Simulation summary

tetragonal InNbTi2 in P4/mmm
functional: DFT-r2SCAN
density ρ: 6.89 g/cm³
energy above the lowest-energy combination of other phases: -19 meV per atom
cohesive energy: 4.75 eV/atom
total DOS at the Fermi energy: 0.87 per eV per atom

alpha-BeSO4
functional: r2SCAN, of the electrons alone, at long wavelengths
optical birefringence: 0.010
refractive index n: 1.544

trigonal NbCsO2F2 in P31m
functional: DFT-r2SCAN
pressure derivative of the average refractive index (dn/dP): 24.27 10⁻³ per GPa
largest stress-optical coefficient: 24.5 per TPa
max. AOFM for longitudinal acoustic waves: 71.9 10⁻¹⁵ s³/kg
maximum Brillouin figure of merit n⁷p²/(ρv): 739.6 10⁻⁹ m² s/kg

hexagonal ThSe in P6_3/mmc
functional: DFT-r2SCAN
density ρ: 9.76 g/cm³
energy above the lowest-energy combination of other phases: 55 meV per atom
cohesive energy: 5.90 eV/atom
total DOS at the Fermi energy: 0.71 per eV per atom
measured: ThSe (NaCl type, Fm-3m): density 10.16 g/cm³ (X-ray density, X-ray diffraction)

ZnZrTe in P4/nmm
functional: r2SCAN+rVV10
total solar absorptance of a smooth, flat surface: 49 %
quasi-static Q_LSPR (−ε1/ε2) at 633 nm: 0.00
spectral reflectance at 633 nm: 45 %
visible light transmittance of a film 10 nm thick: 37 %
absolute reflectance anisotropy between polarizations at 633 nm: 5 points

orthorhombic InK3Br2Cl2 in Cmmm
functional: r2SCAN+rVV10
atomic volume: 33.1 Å3/atom

hexagonal CuK5Sb2 in P6_3/mmc
functional: r2SCAN+rVV10 with independent particles and HSE06's gap
independent-particle electronic dielectric constant: 6.02
difference in optical absorption threshold between polarizations: 0.08 eV
absorption coefficient at 589 nm: 6.13 per μm

orthorhombic Cr2SeSCl2 in Pmm2
functional: r2SCAN+rVV10
density ρ: 3.83 g/cm³
energy above the lowest-energy combination of other phases: 24 meV per atom
cohesive energy: 3.87 eV/atom